First-principles data

SevenNet-l3i5 (machine-learned potential) run on HfWCN (No. 156) finished: bulk modulus = 313 GPa
HSE06@PBE run on Ge2As2Te5 (P-3m1), +1.5% uniaxial strain along [11-20], other dimensions held (remark: doubtful: the step to a band edge, which was taken from another method's bands, may not hold here) finished: theoretical band gap = 0.5 eV
GGA-PBEsol run on tantalum tin sulfide (Ta3SnS6) (No. 193), -2.4% biaxial strain in the (11-20) plane, other dimensions held finished: energy relative to the unstrained cell = 13.40 meV/atom, mean in-plane stress, positive in tension = -4.443 GPa
PET-OMat-S (machine-learned potential) run on ordered Hg0.25Mg0.75S0.75Se0.25 (No. 156) (remark: without LO-TO splitting) finished: top optical phonon = 357 cm⁻¹